Q: What does r2SCAN meta-GGA give for monoclinic K6H4IBr (C2/m)?
A: The lowest zone-centre optic mode frequency (negative when imaginary) is 44.35 cm⁻¹, the mean clamped-ion dielectric constant is 2.634 and the long-wavelength refractive index n∞ averaged over polarisation directions is 1.623.

Q: What does HSE06 hybrid DFT give for trigonal ordered Al0.5In0.5AgO2 (P-3m1)?
A: The calculated Eg^dir is 3.020 eV.

Q: What does HSE03 give for tetragonal Lu2Zr2Ag (I4/mmm) (on the lattice of Sc2Zr2Ag)?
A: The density of electronic states g(E) within roughly 0.2 eV on either side of the Fermi level is 1.044 states/eV per atom.

Q: What does GGA-PBEsol give for rhombohedral Ba2SrAs2O8 (R-3m) (remark: doubtful: two programs disagree under PBEsol)?
A: The calculated bandgap is 4.29 eV.

Task: estimate the HSE06+D3(BJ) result for rhombohedral LaAlSb2S6 (R3m).
Answer: calculated bandgap 1.31 eV

Q: What does B3PW91 give for BSi2As (I-42d)?
A: The calculated Eg^dir is 1.091 eV.

Q: What does GGA-PBEsol give for Ti2AlN (P63/mmc)?
A: The phonon-limited in-plane resistivity ρab at 300 K is 16.43 μΩ cm, the phonon-limited resistivity along the c axis at 300 K is 22.31 μΩ cm, the electron-phonon coupling constant λ is 0.268 and the conduction-electron mean free path at 300 K is 8.576 nm.
Measurements on Ti2AlN (P63/mmc) find a resistivity of 25 μΩ cm (300 K, residual resistivity ratio 8.6) and a resistivity of 25 μΩ cm (MAX phase, 300 K, residual resistivity ratio 8.5).

Task: estimate the HSEsol result for VNbP2 (P-3m1).
Answer: cell volume per atom 14.0 Å3/atom

Task: estimate the r2SCAN0 result for trigonal BaCo2F6 (P-31m).
Answer: highest spin moment of any atom 2.817 μB

Task: estimate the GGA-PBEsol result for L12 PdCu3.
Answer: density of electronic states g(E) within roughly 0.2 eV on either side of the Fermi level 0.385 states/eV per atom and ⟨vF⟩ 6.891 10⁵ m/s

Q: What does GGA-PBEsol give for tetragonal Au2AgSn (I-4m2)?
A: The elastic constant C13 is 106.8 GPa, the elastic constant C33 is 146.2 GPa, the elastic constant C44 is 20.66 GPa, the polarization-averaged intraband plasma energy is 6.321 eV, the unscreened plasma energy in the basal plane is 6.933 eV and the intraband plasma frequency ωp (E ∥ c) is 4.871 eV.

Task: estimate the SevenNet-0 (machine-learned potential) result for orthorhombic NbMo2Si6 (C222) (+2% biaxial strain in the (001) plane).
Answer: cell volume per atom 14.3 Å3/atom

Q: What does r2SCAN meta-GGA give for cubic NbCoNiAl (F-43m) (at 6 GPa)?
A: The density of electronic states g(E) within roughly 0.2 eV on either side of the Fermi level is 0.678 states/eV per atom, the ⟨vF⟩ is 2.943 10⁵ m/s, the spin polarization near the Fermi level is -54.11 % and the highest spin moment of any atom is 1.381 μB.

Task: estimate the HSE06 hybrid DFT result for Zr4GaSiC2 (P-6m2) (remark: without LO-TO splitting).
Answer: highest Γ-point phonon frequency 578 cm⁻¹

Task: estimate the HSE03 result for cubic NbCo2Ti (Fm-3m).
Answer: calculated bandgap 0.00 eV

Q: What does PET-MAD-S 1.6 (machine-learned potential) give for cubic MgLiCuZn (F-43m)?
A: The lowest zone-centre optic mode frequency (negative when imaginary) is 86.94 cm⁻¹.